- KAg2PS4 (space group I-42m): DD-r2SCANH with spin-orbit coupling excess of the least direct gap over the band gap by DD-r2SCANH 0.32 eV
- Tl2O (space group P-3m1): vdW-DF-cx theoretical least direct gap 0.52 eV
- Ba2 O6 Ta1 Y1 (space group I4/m): r2SCANh net moment 0.0 μB per atom
- Al2 Fe9 Ti7 (space group R-3m): DFT (r2SCAN) density 6.00 g/cm³, energy above competing phases 38 meV/atom, cohesive energy 4.80 eV/atom, states at Fermi level 0.51 per eV per atom
- Na3Ni5O10Br2 (space group P1): r2SCAN+U volume 15 Å³ per atom
- H8 Mn1 Sc1 (space group P-42m): DFT (r2SCAN) net moment 0.0 μB per atom
- Li4Ba5Cd2S9 (space group R-3m): r2SCAN+rVV10 volume 26 Å³ per atom
- VReBr6 (space group R3): r2SCAN+U+rVV10 magnetisation 0.00 T, lead of parallel spins over the best other order -34 meV per magnetic atom